DFT results

At the revPBE level, a freestanding sheet of SnSSe (remark: doubtful) shows an ionization energy of 5.60 eV.